DFT results

Nb2CuAl in Pmmm (+0.5% biaxial strain in the (001) plane) was studied in r2SCAN, where its distance from Al to its farthest first-shell neighbor equals 2.845 Å and its ε_zz (z normal to the (001) plane) equals -0.447 %.

Within r2SCAN, monoclinic GaAlP₂ in No. 8 (+2.4% uniaxial strain along [010]) is found to have a distance from Al to its farthest first-shell neighbor of 2.382 Å and a mean ε_trans of -0.556 %.

monoclinic In₆GaAlN₈ in No. 6 (-1% biaxial strain in the (001) plane) was studied in PBE, where its distance from Al to its farthest first-shell neighbor equals 2.034 Å and its ε_zz (z normal to the (001) plane) equals 0.646 %.

Within PBEsol, orthorhombic TiMoAl₄ in No. 38 is found to have a distance from Al to its farthest first-shell neighbor of 2.876 Å.

orthorhombic Al₃O₄ in No. 74 (at 6 GPa) was studied in PBE, where its distance from Al to its farthest first-shell neighbor equals 2.003 Å and its relative volume variation equals -3.292 %.

Within r2SCAN, orthorhombic WRuCuAl in No. 47 is found to have a distance from Al to its farthest first-shell neighbor of 3.066 Å.

monoclinic Ga₅AlN₆ in No. 8 (+0.8% biaxial strain in the (001) plane) was studied in PBEsol, where its distance from Al to its farthest first-shell neighbor equals 1.912 Å and its ε_zz (z normal to the (001) plane) equals -0.606 %.

orthorhombic Ga₂AlSb₃ in No. 44 (+3% uniaxial strain along [100]) was studied in PBE, where its distance from Al to its farthest first-shell neighbor equals 2.723 Å and its mean ε_trans equals -0.664 %.

Within PBEsol, Ga2Al2N3As in Pm (-2% uniaxial strain along [100]) is found to have a distance from Al to its farthest first-shell neighbor of 2.022 Å and a mean ε_trans of 0.472 %.

Within PBEsol, monoclinic Al₄AsSb₃ in No. 8 (-0.75% biaxial strain in the (010) plane) is found to have a distance from Al to its farthest first-shell neighbor of 2.683 Å and an ε_zz (z normal to the (010) plane) of 0.510 %.

Within r2SCAN+D3(BJ), orthorhombic AlB₃N₄ in No. 44 is found to have a distance from Al to its farthest first-shell neighbor of 1.690 Å.

Within PBEsol, monoclinic CdAl₂Se₂Te₂ in No. 5 (-1.5% biaxial strain in the (001) plane) is found to have a distance from Al to its farthest first-shell neighbor of 2.624 Å and an ε_zz (z normal to the (001) plane) of 1.129 %.

monoclinic ScAl₃O₆ in No. 8 (+2.4% biaxial strain in the (100) plane) was studied in r2SCAN, where its distance from Al to its farthest first-shell neighbor equals 2.096 Å and its ε_zz (z normal to the (100) plane) equals -2.470 %.

Ga3AlPAs3 in Amm2 (-0.8% uniaxial strain along [010]) was studied in PBE, where its distance from Al to its farthest first-shell neighbor equals 2.457 Å and its mean ε_trans equals 0.177 %.

orthorhombic InGaAlSb₃ in No. 44 (+1% biaxial strain in the (100) plane) was studied in PBEsol, where its distance from Al to its farthest first-shell neighbor equals 2.694 Å and its ε_zz (z normal to the (100) plane) equals -0.617 %.

Within PBEsol, InGaAl2N4 in Cm (-1% biaxial strain in the (001) plane) is found to have a distance from Al to its farthest first-shell neighbor of 1.978 Å and an ε_zz (z normal to the (001) plane) of 0.801 %.

monoclinic Sc₂GaAl₃N₆ in No. 8 (-2% biaxial strain in the (100) plane) was studied in PBE, where its distance from Al to its farthest first-shell neighbor equals 2.176 Å and its ε_zz (z normal to the (100) plane) equals 0.876 %.

PtNiAl2 in Pmn21 (-4.5% uniaxial strain along [010]) was studied in PBE, where its distance from Al to its farthest first-shell neighbor equals 2.851 Å and its mean ε_trans equals 1.145 %.

Within PBEsol, GaAl4Sb5 in Imm2 is found to have a distance from Al to its farthest first-shell neighbor of 2.671 Å.

AlScTa2O8 in P2 (at 4 GPa) was studied in PBEsol, where its distance from Al to its farthest first-shell neighbor equals 1.972 Å and its relative volume variation equals -1.892 %.

monoclinic Li₂NiAlO₄ in No. 12 (-3% biaxial strain in the (001) plane) was studied in PBEsol, where its distance from Al to its farthest first-shell neighbor equals 1.919 Å and its ε_zz (z normal to the (001) plane) equals 2.504 %.

Within PBE, S-MgCuAl₂ is found to have a distance from Al to its farthest first-shell neighbor of 3.125 Å.

Within PBEsol, Co2Ag2In3Al3 in Pm (-1.5% biaxial strain in the (001) plane) is found to have a distance from Al to its farthest first-shell neighbor of 3.089 Å and an ε_zz (z normal to the (001) plane) of 2.002 %.

Within PBEsol, orthorhombic In₂AlN₃ in No. 44 (-1.2% uniaxial strain along [001]) is found to have a distance from Al to its farthest first-shell neighbor of 1.947 Å and a mean ε_trans of 0.464 %.

Within PBEsol, monoclinic Al₄P₃As in No. 6 (-1.5% biaxial strain in the (100) plane) is found to have a distance from Al to its farthest first-shell neighbor of 2.438 Å and an ε_zz (z normal to the (100) plane) of 1.092 %.

monoclinic In₃Ga₂Al₃P₈ in No. 8 (-1.5% biaxial strain in the (001) plane) was studied in r2SCAN, where its distance from Al to its farthest first-shell neighbor equals 2.418 Å and its ε_zz (z normal to the (001) plane) equals 0.925 %.

Within r2SCAN, orthorhombic Al₂TaNbO₈ in No. 30 (+1.5% biaxial strain in the (100) plane) is found to have a distance from Al to its farthest first-shell neighbor of 1.958 Å and an ε_zz (z normal to the (100) plane) of -1.260 %.

Within PBE, orthorhombic Al₄PAs₃ in No. 38 (+1.5% biaxial strain in the (001) plane) is found to have a distance from Al to its farthest first-shell neighbor of 2.499 Å and an ε_zz (z normal to the (001) plane) of -1.450 %.

Within PBEsol, monoclinic CuCo₂AlO₄ in No. 12 (+1.5% biaxial strain in the (001) plane) is found to have a distance from Al to its farthest first-shell neighbor of 1.884 Å and an ε_zz (z normal to the (001) plane) of -1.473 %.

monoclinic Sc₅Al₃N₈ in No. 6 (-1.6% biaxial strain in the (001) plane) was studied in PBE, where its distance from Al to its farthest first-shell neighbor equals 2.189 Å and its ε_zz (z normal to the (001) plane) equals 0.591 %.

Within PBEsol, GaAl5P6 in Cm (-2.4% uniaxial strain along [010]) is found to have a distance from Al to its farthest first-shell neighbor of 2.370 Å and a mean ε_trans of 0.614 %.

monoclinic In₃AlP₄ in No. 8 (-2.4% uniaxial strain along [001]) was studied in r2SCAN, where its distance from Al to its farthest first-shell neighbor equals 2.420 Å and its mean ε_trans equals 0.660 %.